Simulation summary

| compound | space group | case | method | remark | result |
|---|---|---|---|---|---|
| NaCuClI | P3m1 | I-site S (S_I), 1 out of 9 | r2SCAN meta-GGA | - | lattice parameter a 4.305 angstrom; unit-cell parameter c 6.977 angstrom; doped-site bond distance d_avg, averaged over the 3 nearest neighbours 2.211 angstrom; ΔV_atom/V_atom -2.533 % |
| La3Pt2In3 | P-62m | (10-10) surface, 20.2 Å thick film | r2SCAN meta-GGA | - | mean nearest-neighbour distance 3.015 angstrom; slab thickness between the outermost nuclei 18.97 angstrom; shortest interatomic distance 2.901 angstrom |
| K2ZnTe2 | C2/c | neutral K vacancy (V_K), relative to the pure elements, supercell of 30 atoms | optB88-vdW | doubtful: it includes the strain energy of another functional's geometry | formation enthalpy 3.0 eV |
| Rb2SrZn2S4 | C2/m | - | DFT (PBEsol) | - | ΔE_f -1.3 eV per atom |
| D022 niobium trialuminide | I4/mmm | Nb-site As (As_Nb), with 11.1% arsenic | r2SCAN+rVV10 | - | density of states within about 0.4 eV of the Fermi energy 0.203 states/eV per atom |
| AgCuAl | P2_1/m | - | EAM (force field) | - | VRH shear modulus G 29.77 GPa; isotropic Young's modulus in the Voigt–Reuss–Hill (VRH) scheme 81.96 GPa; polycrystalline Poisson's ratio ν (Hill average) 0.377; polycrystalline longitudinal sound velocity 4.611 km s⁻¹; shear sound speed (polycrystalline) 2.050 km s⁻¹; Debye temperature from elastic constants 276.2 K |
| BaCa3Pd8 | P3m1 | neutral Ca on the Pd site (Ca_Pd) (site 1 of 4), relative to the pure elements, supercell of 36 atoms | HSE06 hybrid DFT | doubtful: it includes the strain energy of another functional's geometry | formation enthalpy 0.8 eV |
| WMoVSe6 | - | neutral Se vacancy (Vac_Se) (next to 1 V and 2 W) in a sheet, 27-atom supercell | DFT (PBEsol) | - | density of states within about 0.4 eV of the Fermi energy 0.402 states/eV per atom; spin polarization near the Fermi level -20.91 %; total magnetic moment per cell 2.928 Bohr magnetons; maximum site-projected spin moment 0.873 Bohr magnetons |